First-principles data

a-SiO2-coated MoS2 monolayer, S atom (bonded to 3 Mo at 2.35 to 2.36 Å; 1.0 Å from the defect's centre; 1.8 Å into the monolayer MoS2 from the interface) at an S vacancy (charge +1; spin moment 1 μB; 1.5 Å into the monolayer MoS2 from the interface) in a stack / HSE06 ΔSCF on HSE06+D3(BJ) geometries (remark: atoms' shifts narrowly missed their lab check; one small model of the interface; the mean of any spin-split line; includes a wider rearrangement of the stack; atoms move off their sites) / defect-induced shift in the S 2p binding energy of the same atom: 0.29 eV
amorphous phase of In-Ga-Zn-O with 1:1:4 cation stoichiometry, O atom (neighbours Zn at 1.92 Å (which has 4 O), Zn at 1.97 Å (4 O), Zn at 2.03 Å (3 O), Zn at 2.04 Å (4 O); 3.44 Å from the defect) at an O vacancy (charge 0; the missing O was bonded to 4 Zn; nearest metals Zn at 1.6 Å, Zn at 1.9 Å, Zn at 1.9 Å, Zn at 3.0 Å and In at 3.6 Å), 1 eV broadening, energy scale calibrated to ZnO's measured peak / r2SCAN with a full core hole (remark: such values missed their lab check; a learned potential made the glass) / onset energy of the oxygen K-edge NEXAFS spectrum at the 0.25 Mb level: 532.05 eV / E_centroid (O K-edge XAS, 528–548 eV): 538.34 eV / E_peak (O K-edge XAS, peak 1 of 2): 535.8 eV / O K-edge XAS peak position (peak 2 of 2): 545.4 eV
cubic SiC (F-43m, no. 216), S_C substitutional defect at a 90° Shockley partial with Si core, Burgers vector 1/6⟨112⟩, line along ⟨110⟩, glide plane (111), core structure: glide set, with the double-period reconstruction, one defect per 12.3 Å of line / HSE06 on r2SCAN geometries (remark: the same calculation in r2SCAN missed its lab check in Si) / defect–dislocation interaction energy, attraction counted as positive, Fermi energy 0.64 eV above the valence band edge: 1.21 eV / defect–dislocation interaction energy, attraction counted as positive, Fermi energy 2.23 eV above the valence band edge: 1.22 eV
gaseous GeCl3(OiPr), name: trichloro(isopropoxy)germane / binary-encounter-Bethe (BEB) theory on G0W0 levels//ωB97X-D3(BJ) (remark: not checked against measurements) / incident electron energy at maximum ionization cross section: 73 eV
substitutional Mg on a top-layer Si site of the Si/Ti-terminated C54 TiSi2(131) surface, axes a < b < c, Mg relaxes off the site / rev-vdW-DF2 (remark: this method missed its lab check on pure metals) / substitution energy E_sub (Mg on the Si site, elemental solid reference states): 0.61 eV / solute segregation energy (zero at the corresponding site 4.6 Å deep, negative where this site is more stable): -0.91 eV
polar orthorhombic (Pca21) HfO2 with Al on 6.25% of the cation sites and H on 3.12% of the anion sites, stress-free, one quasi-random Hf30Al2O62H2 cell / r2SCAN+rVV10 / mean strain-clamped static permittivity, electronic plus ionic: 21.1 / ε_11^S (static, a = long axis): 18.3 / low-frequency dielectric constant along [010], clamped cell: 22.9 / ε_c at fixed strain (static, polar axis): 22.3
zircon-type HfSiO4, diffusion of interstitial Ni, path: the lowest for long-range travel along one line, charge +2 / DFT (PBEsol) (remark: the supercell may bias an open shell's anisotropy; not checked against measurements) / slope of migration energy vs. tensile biaxial strain in the (001) plane: -78 meV/% / strain sensitivity of the diffusion (migration) barrier, ∂E_m/∂ε, uniaxial stress along [100], tension positive: -37 meV/%
Mo (Im-3m, no. 229), ordered alloy with Bi substituting for 1 of 16 Mo atoms, neutral Mo15Bi cell of symmetry Pm-3m, in tension along [100], other stresses relaxed / DFT (r2SCAN) / ΔV/V_0 at 13.5% tensile strain: 4.3 % / ΔV/V_0 at 15% tensile strain: 4.5 % / ΔV/V_0 at 17.5% tensile strain: 4.6 %
amorphous phase of In-Ga-Zn-O with 2:3:1 cation stoichiometry, O atom (neighbours Ga at 1.82 Å (which has 4 O), Zn at 1.94 Å (4 O), In at 2.08 Å (5 O)), defect-free, quenched sample 8, 1 eV broadening, energy scale calibrated to ZnO's measured peak / r2SCAN with a full core hole (remark: not checked against measurements; a learned potential made the glass) / oxygen K-edge photoabsorption cross section at peak 1 of 5: 0.89 Mb / σ_peak (O K-edge, 2nd of 5 peaks): 0.88 Mb / O K-edge NEXAFS cross section at the 3rd of 5 maxima: 0.63 Mb / O K-edge XAS peak cross-section (peak 4 of 5): 0.50 Mb / O K-edge XAS peak cross-section (peak 5 of 5): 0.44 Mb
reaction AlH3(N(CH3)3)* → AlH2(N(CH3)3)* + H* on Al-terminated Al3Ta(110) precovered with 7.2 Br per nm², 1.4 nm² cell / optB88-vdW//rev-vdW-DF2 (remark: the same calculation in rev-vdW-DF2 missed its lab check on clean surfaces' barriers; the surface itself rearranges; the layer has a lower arrangement that the search missed; may include a further rebuilding of the surface) / E_a from the adsorbed reactant: 1.00 eV
OH-terminated m-ZrO2(-111) (4.5 bridging OH nm⁻²), C atom (bonded to H and 2 C; one of 4 alike) of intact adsorbed HfCp2Cl2, coverage 0.75 per nm² / PBEsol ΔSCF on r2SCAN+rVV10 geometries (remark: its lab check passed, but had no case like this; partly dissociated, with a bond stretched by over 18%; at best metastable, as a reacted form is lower; a bond of the surface opens) / binding energy E_b of the carbon 1s level with respect to the vacuum level of the surface without adsorbates (calibrated to one measured line): 288.30 eV
amorphous In-Ga-O with In:Ga = 1:5, Ga atom (neighbours O at 1.87, 1.87, 2.07 and 2.12 Å; nearest metal Ga at 2.97 Å; 3.71 Å from the defect) with the most spin in its sphere at an O vacancy holding one H (charge 0; as H on metal; the missing O was bonded to 1 In and 2 Ga; nearest metals Ga at 1.8 Å, Ga at 2.2 Å, In at 2.2 Å, Ga at 2.9 Å and Ga at 3.3 Å) / DFT (r2SCAN) (remark: not checked against measurements; a learned potential made the glass; it may ionize in a larger cell; this method's Ga and In couplings were 30 to 70% too small in two measured radicals; the isotropic part lacks core polarization; this form is never the stable one in HSE06) / ⁶⁹Ga isotropic hyperfine coupling constant: 2878 MHz / smallest-magnitude principal value of the ⁶⁹Ga hyperfine tensor: 2809 MHz / principal value of A(⁶⁹Ga) with the second-largest magnitude: 2813 MHz / largest-magnitude principal value of the ⁶⁹Ga hyperfine tensor: 3011 MHz
interfacial Pd in the Rh(111)/Si3N4(0001) coincidence interface (beta polymorph of Si3N4), substituting for Rh 0.9 Å from the interface plane, one solute atom per 1.56 nm², matched at 25:3 surface cells, rotated by 30°, Si3N4 strained by 2% and 2% / DFT (r2SCAN) (remark: not checked against measurements; an idealized interface, with no sites tried inside the Si3N4) / segregation energy ΔE_seg from a bulk Rh substitutional site (negative if bound): -0.40 eV
Si-F bond cleavage in Si(SiH3)3-F (cluster model of halogen-etched Si) by aqueous OH⁻, 6 further explicit waters, etchant at 1 mol/L, associative path / PBE0-D3(BJ)/SMD//B3LYP-D4 (remark: this method missed its lab check; the change with temperature is unreliable) / base-10 logarithm of the per-bond Eyring rate in s⁻¹ at 80 °C and an etchant concentration of 1 mol L⁻¹: 9.2
Ge cluster model GeHF2-GeH3 undergoing Ge-Ge oxidation by HO2⁻ in water, 3 further explicit waters, etchant at 1 mol/L, an alternative to the lowest path found, multistep oxidation / ωB97M-V/C-PCM//B3LYP-D4 (remark: this method missed its lab check; rough, as a constrained structure stands in for a saddle; ωB97M-V's barriers for Ge and SiGe are far above those from measured etch rates) / Gibbs free energy barrier at 25 °C (largest rise from the reactants or any preceding minimum): 108.9 kJ mol⁻¹
reaction MoH2Cp2* + H* → MoHCp2* + H2* on Mo/Si-terminated tetragonal MoSi2(110) / RPBE//rev-vdW-DF2 (remark: this method puts whole depositions too far uphill) / reaction energy for separately adsorbed reactants and products: 0.11 eV